rev-vdW-DF2 on r2SCAN+rVV10 geometries predicts that one Ar atom in amorphous GeSe (at one cell's bottleneck, in a ring of 7 Ge and 6 Se atoms, centred 2.15 Å from the nearest atom of the undisturbed glass, closest contact Ar to Ge 2.80 Å) (remark: not checked against measurements; a learned potential made the glass; bonds of the glass change) has an Ea for permeation (highest transition state on the easiest route through the glass vs. the free gas) of 2.53 eV and a percolation barrier for diffusion through the glass, measured from the deepest site of 2.03 eV.

r2SCAN+rVV10 gives the etch step (*O)2SiF2 + CH3F(g) → (*O)SiF3 + *OCH3 (CH3F breaking the Si-O back bond; once the site has reacted with 1 HF) on a-SiO2 with 4.1 F atoms/nm² (Si center, neighbors before reaction F (1.56 Å), F (1.57 Å), O (1.60 Å) and O (1.60 Å), scission of the 1.60 Å bond, 1.45 nm² cell) (remark: this method missed its lab check on barriers; one patch of a glass that a learned potential made; one site of one small amorphous model; the surface is metastable, as it has a lower form) a barrier height ΔE‡ above the adsorbed pre-reaction complex of 2.30 eV, a transition-state energy relative to the separated reactants of 1.95 eV, a reverse activation barrier of 2.48 eV and an overall energy barrier (largest rise from any state to a later one) of 2.30 eV.

DFT-HSE06 predicts that an oxygen divacancy (Vac_O–Vac_O) in α-Al2O3 (net magnetization 0 μB (q = +2), 1 μB (q = +1)) (remark: such values missed their lab check) has a photoluminescence linewidth at 0 K for recombination of a conduction-band electron with the defect in charge state +2 of 0.67 eV and a photoluminescence linewidth at 0 K for recombination of a valence-band hole with the defect in charge state +1 of 0.68 eV.

optB88-vdW//rev-vdW-DF2 gives the CH3CH2OH + F → CH3CH2O + HF reaction with all species adsorbed on Pt(111) (remark: the same calculation in rev-vdW-DF2 missed its lab check; a lower minimum lies just before the saddle; the top lies below the separated reactants or products) an energy barrier measured from the isolated adsorbed reactants of -0.17 eV.

transition-state theory on RPBE with r2SCAN+rVV10's prefactor gives a single Na adatom on the W(100) surface (remark: the same calculation in r2SCAN+rVV10 missed its lab check on barriers; only a scale, as the barrier is under 3 kT) a surface-diffusion hop rate per path, lowest-barrier direction, 400 °C of 1.8e+11 s⁻¹.

r2SCAN+rVV10 predicts that antipolar Pbca-ZrO2 with 3.12% of the host cations replaced by zinc and 1.56% of the oxygen sites left vacant to compensate (Zr31ZnO63 SQS supercell, one configuration, matched to the polar phase's (111) plane at 0% biaxial strain, own lowest-energy orientation) (remark: not checked against measurements) has a total energy relative to the ferroelectric orthorhombic (Pca2_1) film of -7.8 meV per formula unit.

ωB97M-V//ωB97X-D3(BJ) predicts that the gas-phase formation of MoBr3I and AlBrI2 from MoBr4 and AlI3 via ligand exchange (remark: not checked against measurements) has a ΔH_rxn at 298 K of -8.8 kJ mol⁻¹, a reaction Gibbs energy ΔrG at 100 °C and 1 bar of -16.1 kJ mol⁻¹, a reaction Gibbs energy ΔrG at 200 °C and 1 bar of -18.1 kJ mol⁻¹, a reaction Gibbs energy ΔrG at 300 °C and 1 bar of -20.1 kJ mol⁻¹ and a reaction Gibbs energy ΔrG at 400 °C and 1 bar of -22.1 kJ mol⁻¹.

HSE06 on r2SCAN geometries gives an In atom (bonded to 6 O; 2.95 Å from the defect) at interstitial H (charge -1; as a hydroxyl; nearest metals Zn at 2.4 Å, Zn at 2.5 Å, Zn at 2.5 Å, Zn at 2.6 Å and In at 3.0 Å) in amorphous indium-zinc oxide (2:1 In:Zn) (remark: such values missed their lab check, which had only other elements; a learned potential made the glass; it may ionize in a larger cell; metals trap two of the electrons, and in HSE06 such forms are almost never as stable as charge +1) an indium-115 quadrupolar coupling C_Q of -273 MHz.

DFT-PBEsol predicts that a single Ga adatom on Ru(0001) (remark: the same calculation in r2SCAN+rVV10 missed its lab check on metal adatoms) has an adatom adsorption energy, E_ads = E(slab+atom) − E(slab) − E(atom) of -3.949 eV.

r2SCAN+rVV10 predicts that a C atom (in C9H17HfN2; bonded to 3 H and N; C-N 1.41 Å) of reacted HfCp(NMe2)3 (split into C9H17HfN2 (on O) and C2H6N (on Sn)) on bare rutile SnO2(110) (coverage 0.78 per nm²) (remark: other products may be lower) has a shortest C-H bond distance of 1.09 Å, a longest C–H bond length of 1.15 Å and a z − z(top heavy atom of the adsorbate-free surface) of 1.7 Å.

LAK on r2SCAN geometries gives an O atom (bonded to 1 In, 1 Ga and 1 Zn; to 2 In, 1 Ga and 1 Zn without the defect; 2.19 Å from the defect) at an O vacancy (charge +2; the missing O was bonded to 1 In, 1 Ga and 2 Zn; nearest metals Zn at 1.9 Å, Ga at 2.2 Å, In at 2.6 Å, Zn at 2.7 Å and Zn at 3.0 Å) in InGaZnO4 in a low-density amorphous state at 4.75 g/cm³ (remark: such values missed their lab check; a learned potential made the glass; includes a lasting rearrangement of the glass) a C_Q(¹⁷O) of 5.91 MHz.

DFT-HSE06 gives a nitrogen–nitrogen defect pair (N_i–N_i) in AlN (charge +1, spin 1/2, about C1 symmetry, nucleus: N with 1 N at 1.39 Å and 3 Al at 1.88 to 1.97 Å, 2.38 Å from the atom with the most spin) an a_iso(¹⁴N) of 3.87 MHz, an axial part b of the ¹⁴N hyperfine interaction (A∥ = a_iso + 2b) of 3.45 MHz, a CQ(¹⁴N) of 5.24 MHz, an asymmetry parameter η of 0.02, an atomic spin population (Voronoi partitioning) of 0.054 electrons and a s-orbital spin population in the atom's PAW sphere of 0.002 electrons.

a mean-field microkinetic model on optB88-vdW//rev-vdW-DF2 (worse than guessing on published processes) gives thermal ALD of Al3Ti on Al-terminated Al3Ti(110) from Ti(CH3)Cl3, then Al(CH3)2Cl, then H2 (doses: 10 Pa for 2 s then 100 Pa for 10 s then 100 Pa for 10 s, with 5 s purges) (remark: this model missed its lab check; growth from the precursor alone may be false; the model has no sink for the precursor's carbon, so any that stays limits growth; saturation is unsure, as dense layers rebuild the surface; self-limited growth, off the film's composition, with solid TiC favoured) a net Al deposition per ALD cycle at 300 °C of 0.74 atoms/nm² and a net Ti deposition per ALD cycle at 300 °C of 1.1 atoms/nm².

HSE06-D3(BJ)//r2SCAN+rVV10 gives the etch step (*As)2(*AsCl)InCl → the surface without it + InCl(g) (InCl leaving; once the site has reacted with 1 Cl2) on bare InAs(110) (1.57 nm² cell) (remark: not checked against measurements; other bonds change too) a ΔEr for forming the separated products of 2.78 eV and an E_des of the gaseous product of 1.14 eV.

r2SCAN+rVV10 with PBEsol's Born charges and ε∞ gives perovskite SrTiO3 with 2 Na for Sr and 2 Nb for Ti in 8 formula units (one quasi-random cell, stress-free, space group P1, pseudocubic axes a ≤ b ≤ c, single domain at 0 K and fixed strain) (remark: this method missed its lab check; functionals give different space groups; seems to include a switch that may be irreversible; the cell is polar, so this may be a frozen ferroelectric's response; omits the quantum motion that keeps real SrTiO3 non-polar) a dielectric constant along a between fields of ±1 MV/cm of 229, an induced polarization along the a axis at 1 MV/cm for the stiffer field polarity of 12.33 μC/cm² and an energy storage density at 1 MV/cm along the a axis, in the stiffer sense of 4.72 J/cm³.

DFT-r2SCAN gives Pca2₁ HfO2 with 6.25% Sc on cation sites, compensated by vacancies on 1.56% of O sites (biaxially strained (+1%) (111) film, single Hf30Sc2O63 SQS, coherent polarization reversal through the tetragonal structure) (remark: not checked against measurements; the tetragonal structure is distorted) an energy barrier to polarisation reversal, ΔEb of 63.7 meV per formula unit, an energy difference between the reversed and initial states at fixed dopant positions of 7.1 meV per formula unit and a spontaneous polarisation along c, taken as half the switched charge of 46.4 μC/cm².